{"formula": "GeO₂", "case": "thin (001)-oriented layer, about 10 Å thick", "xc": "SOGGA", "ionization energy [eV]": 8.24}